First-principles data

Formula  Symmetry  Case  Functional  Remark  Result  experimental value
tetragonal GaB2As2Sb  No. 119  -  DFT (LDA)  -  formation energy per atom 0.14 eV/atom  -
LaHg3Al  I4mm  -  DFT-r2SCAN  -  electronic density of states near the Fermi level (within about 0.2 eV) 0.397 states/eV per atom  -
AgIn2  Fm-3m  on the lattice of CuIn2  DFT-r2SCAN  -  lowest zone-center optical phonon frequency (negative if imaginary) 140.9 cm-1  -
tetragonal MoTaNbC3  No. 99  -  AM05  -  atomic volume 10.7 Å³ per atom  -
AuPdIn2  Pm  -  DFT-PBEsol  doubtful: it relaxed to a cell whose proportions differ from the given one's by over 8%  electronic density of states near the Fermi level (within about 0.2 eV) 0.415 states/eV per atom; avg. Fermi velocity v_F 7.634 10⁵ m/s; Voigt–Reuss–Hill shear modulus 23.67 GPa; E_Hill 65.89 GPa; ħω_p (directional average) 7.047 eV; (ρλ)_avg over directions 10.09 10⁻¹⁶ Ω m²  -
rhombohedral Ga5N2P2Sb  No. 160  -  N12  doubtful  electronic density of states near the Fermi level (within about 0.2 eV) 0.186 states/eV per atom  -
rhombohedral Pb4SnSTe4  No. 166  -1% (10-10) biaxial strain  DFT-r2SCAN  -  atomic volume 32.2 Å³ per atom  -
monoclinic PoTeSe4  No. 10  -  optB88-vdW  -  atomic volume 29.1 Å³ per atom  -
trigonal Fe7Al2  No. 164  +1.2% (0001) biaxial strain  PBEsol+DMFT  -  largest long-lived d-shell local moment in the paramagnetic state 2.330 μ_B; instantaneous d-shell moment (maximum over sites) 2.620 μ_B  -
Ag3Al  Pmm2  -  optB88-vdW  -  atomic volume 17.1 Å³ per atom  -
tetragonal AlHfBi  No. 129  in the MgHfBi lattice  DFT-HSE06  -  lowest zone-center optical phonon frequency (negative if imaginary) 55.99 cm-1  -
tetragonal Ni2PdIn  No. 123  in the Ni2AuIn lattice  HSE12s  doubtful  lowest zone-center optical phonon frequency (negative if imaginary) 101.3 cm-1  -
CaYS2  P4/mmm  -  HSE12s  -  electronic density of states near the Fermi level (within about 0.2 eV) 0.255 states/eV per atom; avg. Fermi velocity v_F 8.955 10⁵ m/s  -
trigonal ScAlWO6  No. 163  -  r²SCAN+D3(BJ)  -  formation energy per atom -3.03 eV/atom  -
monoclinic Zn6S5Te  No. 8  -  optB88-vdW  -  calculated band gap 0.77 eV  -
trigonal ZrSnSe3Te  No. 156  -  HISS  -  electronic density of states near the Fermi level (within about 0.2 eV) 0.085 states/eV per atom  -
monoclinic Ca3Ga6BiSb2  No. 12  -  DFT-HSE06  -  electronic density of states near the Fermi level (within about 0.4 eV) 0.335 states/eV per atom  -
orthorhombic ordered Hg0.25Cd0.75Te  No. 38  -  DFT-r2SCAN  -  lowest zone-center optical phonon frequency (negative if imaginary) 20.20 cm-1  -
orthorhombic HfSc3Ni2  No. 42  -  DFT-HSE06  -  formation energy per atom -0.25 eV/atom  -
orthorhombic BeCd2S2Se  No. 44  -  DFT-r2SCAN  -  hole conductivity effective mass (directional harmonic mean) 0.398 m_0  -
tetragonal Ta3In  No. 123  -1.2% (100) biaxial strain  PET-MAD-S 1.6 (machine-learned potential)  without LO-TO splitting  maximum zone-center phonon frequency (no LO-TO splitting) 175 cm-1  -
SrCaPBr  R3m  -  DFT-PBEsol  -  bulk modulus B_0 35 GPa  -
Y2TeH4  R-3m  -  r²SCAN+D3(BJ)  -  atomic volume 13.6 Å³ per atom  -
rock-salt PbSe  No. 225  -  PET-OMAD-S (machine-learned potential)  without LO-TO splitting  maximum zone-center phonon frequency (no LO-TO splitting) 49 cm-1  zone-centre TO phonon = 44 cm⁻¹ (300 K)